Compound & Symmetry & Functional & Result \\
\hline
Ga3Se4 & P-3m1 & r2SCAN+rVV10 & magnetization M 0.00 μB per atom \\
Ru3O4 & C2/m & r2SCAN meta-GGA & calculated bandgap 0.30 eV \\
ZrTa3Mn4 & Im-3m, no. 229 & r2SCAN meta-GGA & average volume per atom 14.5 A^3/atom \\
SrMnAsF & P4/nmm, no. 129 & r2SCAN+U & ρ 4.92 g/cc \\
Co2Te3 & R-3, no. 148 & GGA-PBEsol & magnetization M 0.09 μB per atom \\
HoB3O6 & R-3, no. 148 & r2SCAN+rVV10 & ρ 4.48 g/cc; decomposition energy (negative if stable) 139 meV/atom \\
MnFeB2 & I41md, no. 109 & GGA-PBEsol & ρ 6.92 g/cc; decomposition energy (negative if stable) 7 meV/atom; D(E_F) 0.49 per eV per atom \\
Au2RuSe3 & C2/m, no. 12 & r2SCAN+rVV10 & average volume per atom 22.4 A^3/atom \\
MgFeO2 & Fddd & r2SCAN+U & modulus of rigidity (G) 85 GPa; elastic modulus 219 GPa \\
CaPtOF2 & Pmm2, no. 25 & r2SCAN meta-GGA & ΔE_f -2.67 eV atom⁻¹ \\
Na2CuO2 & Immm, no. 71 & r2SCAN+U & maximum atomic magnetic moment μ_max 0.63 Bohr magnetons; J_s 0.00 T; energy of the lowest non-ferromagnetic order relative to the ferromagnetic state -7.4 meV per magnetic atom \\
BiNi2AlO6 & Imma, no. 74 & r2SCAN+U+rVV10 & calculated minimum direct energy gap 0.11 eV \\
BeCN2 & I-4m2, no. 119 & diffusion Monte Carlo on cohesion (with LDA's fixed nodes) & E_coh (DMC) 5.66 eV atom⁻¹ \\
Mn2NiGa & Fm-3m, no. 225 & r2SCAN meta-GGA & ΔE_f -0.24 eV atom⁻¹ \\
K2Na3B3 & P-4m2, no. 115 & r2SCAN meta-GGA & average volume per atom 32.6 A^3/atom \\
In2BiAs & I-42d & r2SCAN+rVV10 & ρ 6.54 g/cc; decomposition energy (negative if stable) 20 meV/atom; crystal binding energy relative to isolated atoms 2.91 eV atom⁻¹; D(E_F) 0.00 per eV per atom \\